Calculated properties

Within r²SCAN+rVV10, an N atom (in C5H9N2, which has no bond to the surface; bonded to 3 C; one of 2 alike) of reacted 1,3-dimethylimidazol-2-ylidene (turned into C5H9N2 (with H from the slab, with no bond to the surface)) on amorphous SiO2 surface with OH at an areal density of 4.1 nm⁻² (surface coverage 0.69 nm⁻²) (remark: one small patch, and a learned potential made the glass; the surface is metastable, as it has a lower form; other products may be lower) is found to have a N-C bond length (min) of 1.33 Å, a largest bonded N–C distance of 1.46 Å and a vertical position with respect to the top non-H surface atom prior to adsorption of -0.7 Å.